Compound, Symmetry, Case, Functional, Result
RbUAuSe3, Cmcm, "(110) surface, 4.0 Å film", GGA-PBEsol, magnetic moment 0.33 μB/atom
intermetallic Nb₅V, C2/m, "(100) surface plane, film thickness 19.4 Å", r2SCAN+SOC, density of states within about 0.2 eV of the Fermi level 1.292 states/eV per atom